Calculated properties

V2MnPd8, (100) thin film, ca. 13 Å thick, in the ordered crystal's own setting, outermost Pd sites occupied by Au by DFT (PBEsol) (remark: doubtful) -> average nearest-neighbour interatomic distance 2.578 Å, vertical height h between the lowest and highest atoms 11.95 Å, nearest-neighbour distance from a substitution site to the rest of the slab 2.692 Å
Mg2ZnO3, (001) thin film, approx. thickness: 13 Å, orientation: {100} (parent cubic basis) by HSE12s -> electron affinity (EA) 2.48 eV
Al5P4Sb in Cm by DFT (PBEsol) -> volume per atom 21.9 Å³ per atom
Pt5NiCu4 in P4/mmm, (110) facet, film thickness 7.7 Å by HSE12 (remark: doubtful) -> workfunction 5.04 eV
La2Sb in P4/nmm, (101) facet, film thickness 8.2 Å by DFT-LDA (remark: doubtful: it includes the strain energy of another functional's geometry) -> surface energy per unit area 1.06 J/m2
Nb9Mo7 in Pm-3m, point defect Hf_Nb (next to 7 Mo and 1 Nb), 1 of 18 replaced by r2SCAN meta-GGA -> unit-cell parameter a 6.465 Å, ⟨d_NN⟩ (dopant site, 8-fold coordination) 2.835 Å, atomic volume change ΔΩ/Ω_0 0.464 %
Ti3Ga2N in P4132, (001) facet, film thickness 8.5 Å by r2SCAN meta-GGA -> D(E) averaged from about 0.2 eV below to about 0.2 eV above E_F 0.642 states/eV per atom
VOF2 (vanadium oxydifluoride) in Imm2, free-standing 2D crystal, 1-layer by HSE06+D3 -> electron affinity (EA) 5.32 eV
SrY3In2 in Pmc21, (110) facet, film thickness 9.3 Å by optPBE-vdW -> calculated E_gap 0.00 eV
Ca2PtAu in P4/mmm by DFT (PBEsol) -> Fermi-surface average of v_F 6.781 10⁵ m/s, Hill-averaged shear modulus G_H 29.08 GPa, Hill Young's modulus E_H 76.13 GPa, elastic constant C11 98.55 GPa, elastic constant C12 52.54 GPa, elastic constant C13 50.86 GPa
Cs4BeP2 in R-3m, (11-20) surface, 6.0 Å film by HSE06 hybrid DFT -> calculated E_g^dir 0.923 eV
InGa3P2As2 in Pmm2, neutral As vacancy (next to 4 Ga), 32-atom cell by r2SCAN meta-GGA -> calculated E_LUMO − E_HOMO 0.000 eV
ZrTi3Sb2P2 in P3m1, neutral point defect V_P (next to 6 Ti), supercell of 32 atoms by r2SCAN meta-GGA -> mean outward displacement of first-shell atoms from the defect site 0.049 Å, greatest distance moved by any host atom 0.055 Å
LaBrI2 in P21/m, (001) surface, 15.0 Å film by HSE06 hybrid DFT -> average nearest-neighbour interatomic distance 3.195 Å, geometric slab thickness excluding atomic radii 14.11 Å, separation of the closest pair of atoms 3.077 Å
Ni5Cu2Ga in I4/mmm, neutral point defect V_Ga, 32-atom host supercell, chemical potentials taken from the elemental phases by DFT (PBEsol) -> formation energy E_f 3.31 eV
SrNiCu2Ga4 in R-3m, point defect Co_Ni, 1 of 4 replaced by r2SCAN+rVV10 -> D(E) averaged from about 0.4 eV below to about 0.4 eV above E_F 0.358 states/eV per atom